Computed values

* SiC in P6̄m2: PET-OMat-S (machine-learned potential) energy per atom referenced to the P3m1 structure 1316 meV/atom